First-principles data

Calculations on a silicon interstitial in MoSi2 [I4/mmm] (in an open site, not as a dumbbell, lowest such form found) with RPBE + dilute-defect thermodynamics with r2SCAN vibrations (remark: not checked against measurements; may not be converged with the cell's size) yield a log₁₀ of the thermal-equilibrium defect concentration per lattice site at 400 °C at exact stoichiometry of -34.0, a log10 of the equilibrium defect site fraction (per lattice site) at 400 °C, 0.2 at.% Mo excess of -43.7 and a log10 of the equilibrium defect site fraction (per lattice site) at 400 °C, 0.2 at.% Si excess of -27.6.